a-In-Zn-O (cation ratio In:Zn = 5:1), In atom (bonded to 5 O and 1 H; to 5 O without the defect; 2.00 Å from the defect) at an O vacancy with one H 4.1 Å away (charge +1; as H on metal; the missing O was bonded to 4 In; the metals nearest to the vacant site are In at 2.2 Å, In at 2.3 Å, In at 2.5 Å, In at 2.7 Å and Zn at 2.9 Å) | r²SCAN (remark: such values missed their lab check, which had only other elements; a learned potential made the glass) | ¹¹⁵In quadrupolar coupling constant C_Q -61 MHz | asymmetry ηQ of the quadrupole coupling tensor 0.88
a-In-Ga-O (cation ratio In:Ga = 2:1), In atom (bonded to 5 O at 2.09 to 2.17 Å), no defects, quench #5 | r2SCAN with semicore states (remark: such values missed their lab check, which had only other elements; a learned potential made the glass) | ¹¹⁵In quadrupolar coupling constant C_Q -171 MHz